[GGA-PBEsol] trigonal Pd-Ni-Au-In compound PdNiAuIn2 (No. 156), (11-20) facet, 4.3 Å film (remark: doubtful): D(E) averaged from about 0.2 eV below to about 0.2 eV above E_F = 0.615 states/eV per atom